DFT results

We ran DFT-PBEsol on NiCoLa2 [P-3m1, No. 164] (1 + 1 superlattice) and found that its density is 7.626 g/cm³, its mean distance to the nearest neighbour is 2.660 Å, its lattice constant a is 4.493 Å, its lattice constant c is 4.925 Å, its mean distance from Co to its 2 nearest neighbours is 2.463 Å and its mean distance from Ni to its 2 nearest neighbours is 2.463 Å.
We ran DFT-r2SCAN on InHg2LiS4 [I-4, No. 82] and found that its density is 5.565 g/cm³, its mean distance to the nearest neighbour is 2.465 Å, its lattice constant a is 5.778 Å, its lattice constant c is 11.64 Å and its mean distance from S to its 4 nearest neighbours is 2.510 Å.
We ran DFT-PBEsol on V6AlGa [Pm-3] (1 + 1 superlattice) and found that its density is 6.229 g/cm³, its mean distance to the nearest neighbour is 2.437 Å, its lattice constant a is 4.751 Å, its mean distance from Al to its 12 nearest neighbours is 2.653 Å and its mean distance from Ga to its 12 nearest neighbours is 2.659 Å.
We ran DFT-HSE06 on RbCN [R3m] and found that its density is 2.732 g/cm³, its mean distance to the nearest neighbour is 1.792 Å, its lattice constant a is 5.616 Å, its lattice constant c is 7.442 Å and its mean distance from Rb to its 8 nearest neighbours is 3.266 Å. In the lab, RbCN (Fm-3m) shows a density of 2.3 g/cm³.